Formula & Case & Functional & Remark & ¹⁷O C_Q [MHz] \\
\hline
melt-quenched amorphous InGaZnO₄ (quench rate 270 K/ps) & O atom (bonded to 2 Ga and 1 Zn; 3.43 Å from the defect) at interstitial H (charge -1; as a hydroxyl; nearest metals Zn at 2.4 Å, Zn at 2.5 Å, In at 2.7 Å, In at 2.8 Å and Ga at 3.2 Å) & HSE06 on r²SCAN geometries & such values missed their lab check; a learned potential made the glass; metals trap two of the electrons, and in HSE06 such forms are almost never as stable as charge +1 & 4.10 \\